Simulation summary

DFT (r2SCAN) run on yttrium selenide YSe2 (P42/mnm) finished: reflectance (589 nm) = 4.070 %, index of refraction n for 589 nm light = 1.357, extinction coefficient at 589 nm = 0.320, index of refraction n for 193 nm light = 1.969, extinction coefficient at 193 nm = 1.163
DFT (r2SCAN) run on Ba-Rh-Ir-Sn compound BaRhIrSn2 (P4/nmm) finished: reflectance (589 nm) = 55.70 %, index of refraction n for 589 nm light = 2.338, extinction coefficient at 589 nm = 3.157, index of refraction n for 193 nm light = 1.829, extinction coefficient at 193 nm = 1.640
DFT (PBEsol) run on manganese gold nitride Mn3AuN (P-4m2) finished: reflectance (589 nm) = 54.44 %, index of refraction n for 589 nm light = 3.464, index of refraction n for 193 nm light = 1.513, extinction coefficient at 193 nm = 2.296
hybrid DFT (HSE06) run on Pb3Be3S2Se4 (Cm) (remark: doubtful: the k-mesh, or the interpolation on it, may be too coarse) finished: reflectance (589 nm) = 27.25 %, index of refraction n for 589 nm light = 3.182, extinction coefficient at 589 nm = 0.087
DFT (r2SCAN) run on BaYFeNiO5 (P4mm) finished: reflectance (589 nm) = 18.31 %, index of refraction n for 589 nm light = 2.368, extinction coefficient at 589 nm = 0.502, index of refraction n for 193 nm light = 2.255, extinction coefficient at 193 nm = 0.749
DFT (PBEsol) run on vanadium nickel silicide VNi2Si (P21/m), under 15 GPa pressure finished: reflectance (589 nm) = 58.16 %, index of refraction n for 589 nm light = 3.704, extinction coefficient at 589 nm = 3.644, index of refraction n for 193 nm light = 1.786, extinction coefficient at 193 nm = 2.006
DFT (PBEsol) run on vanadium boride V3B2 (P4/mbm), biaxially strained by +1.6% in the (001) plane (remark: doubtful: two programs disagree under PBEsol) finished: reflectance (589 nm) = 48.87 %, extinction coefficient at 589 nm = 2.664, extinction coefficient at 193 nm = 2.197
DFT (PBEsol) run on Sc-Ir-In compound Sc5IrIn4 (P4/mmm), ε_biax = +1% in the (001) plane, all other strains zero finished: reflectance (589 nm) = 54.33 %, index of refraction n for 589 nm light = 3.100, extinction coefficient at 589 nm = 3.216, index of refraction n for 193 nm light = 0.780, extinction coefficient at 193 nm = 2.226
DFT (r2SCAN) run on tantalum tin oxide Ta3SnO8 (P2) finished: reflectance (589 nm) = 15.41 %, index of refraction n for 589 nm light = 2.274, extinction coefficient at 589 nm = 0.187, index of refraction n for 193 nm light = 2.152
DFT (PBEsol) run on W2Ir3Co3 (Pm) finished: reflectance (589 nm) = 63.56 %, index of refraction n for 589 nm light = 5.204, extinction coefficient at 589 nm = 4.317, index of refraction n for 193 nm light = 1.187, extinction coefficient at 193 nm = 2.595
DFT (PBEsol) run on rhombohedral LaCuO3, -1% strain applied along the [11-20] axis finished: reflectance (589 nm) = 43.27 %, index of refraction n for 589 nm light = 1.383, extinction coefficient at 589 nm = 2.018, index of refraction n for 193 nm light = 2.004, extinction coefficient at 193 nm = 0.725
DFT (r2SCAN) run on Ir-Ni compound Ir8Ni (I4/mmm), biaxially strained by -1% in the (110) plane finished: reflectance (589 nm) = 75.18 %, index of refraction n for 589 nm light = 3.055, extinction coefficient at 589 nm = 5.727, index of refraction n for 193 nm light = 0.889, extinction coefficient at 193 nm = 2.050
DFT (r2SCAN) run on Pd-Zn-Al compound Pd5ZnAl2 (Cmmm) finished: reflectance (589 nm) = 60.95 %, index of refraction n for 589 nm light = 2.790, extinction coefficient at 589 nm = 3.770, index of refraction n for 193 nm light = 1.512, extinction coefficient at 193 nm = 1.555
DFT (PBEsol) run on titanium aluminum oxide TiAlO3 (Pnma), biaxially strained by +3% in the (001) plane finished: reflectance (589 nm) = 13.73 %, index of refraction n for 589 nm light = 2.108, extinction coefficient at 589 nm = 0.338, index of refraction n for 193 nm light = 2.341, extinction coefficient at 193 nm = 1.368
DFT (PBEsol) run on ordered Hg0.75Zn0.25S0.75Te0.25 (Pm) finished: reflectance (589 nm) = 29.50 %, index of refraction n for 589 nm light = 3.253, extinction coefficient at 589 nm = 0.606, index of refraction n for 193 nm light = 1.991, extinction coefficient at 193 nm = 2.012
r2SCAN+rVV10 run on cerium platinum silicide CePtSi (I41md) finished: reflectance (589 nm) = 55.38 %, index of refraction n for 589 nm light = 2.455, extinction coefficient at 589 nm = 3.173, index of refraction n for 193 nm light = 1.545, extinction coefficient at 193 nm = 1.969
DFT (r2SCAN) run on alpha-WO3 (P4/ncc), +0.75% strain applied along the [001] axis (remark: doubtful) finished: reflectance (589 nm) = 25.04 %, extinction coefficient at 589 nm = 0.145
DFT (r2SCAN) run on palladium platinum silver oxide PdPt2AgO6 (Cmmm), biaxially strained by +0.8% in the (001) plane finished: reflectance (589 nm) = 36.01 %, index of refraction n for 589 nm light = 3.436, extinction coefficient at 589 nm = 1.342, index of refraction n for 193 nm light = 1.553, extinction coefficient at 193 nm = 1.536
DFT (r2SCAN) run on In4Al2Sb3As3 (P3m1) finished: reflectance (589 nm) = 36.62 %, index of refraction n for 589 nm light = 4.001, extinction coefficient at 589 nm = 0.491, index of refraction n for 193 nm light = 1.017, extinction coefficient at 193 nm = 2.317
DFT (PBEsol) run on Pd6Cu2B (Fm-3m), +2% biaxial strain in the (001) plane finished: reflectance (589 nm) = 64.44 %, index of refraction n for 589 nm light = 2.079, extinction coefficient at 589 nm = 3.730, index of refraction n for 193 nm light = 1.540, extinction coefficient at 193 nm = 1.569
DFT (r2SCAN) run on ordered Hf0.5Ti0.5MoO4 (P2/m) finished: reflectance (589 nm) = 8.753 %, index of refraction n for 589 nm light = 1.778, extinction coefficient at 589 nm = 0.279, index of refraction n for 193 nm light = 1.953, extinction coefficient at 193 nm = 0.739
DFT (PBEsol) run on Ir-Hg-Ga compound Ir2HgGa (Pm-3m) (remark: doubtful) finished: reflectance (589 nm) = 50.31 %, index of refraction n for 589 nm light = 2.889, extinction coefficient at 589 nm = 2.852, extinction coefficient at 193 nm = 2.197
DFT-LDA run on HfRhIn5 (P4/mmm) finished: reflectance (589 nm) = 55.84 %, index of refraction n for 589 nm light = 3.289, extinction coefficient at 589 nm = 3.376, index of refraction n for 193 nm light = 0.738, extinction coefficient at 193 nm = 2.303
DFT (PBEsol) run on Nb-Mo compound Nb5Mo3 (P4/mmm), under 10 GPa pressure finished: reflectance (589 nm) = 59.09 %, index of refraction n for 589 nm light = 3.263, extinction coefficient at 589 nm = 3.706, index of refraction n for 193 nm light = 1.000, extinction coefficient at 193 nm = 2.924